First-principles data

formula  space group  system  functional  remark  calculated band gap Eg [eV]
wolframite-type ScTaO4  #13  -  PBEsol  -  4.1
Sc3Hf3MnSe2  #189  -  HSEsol  -  0.0
Ca2RuH6  Fm-3m  (111) surface, 16.4 Å film  HSE06  -  3.9
(0 0 1)-oriented Mn2Co surface  #141  5.2 Å thick film  HISS  not the ground state  0.0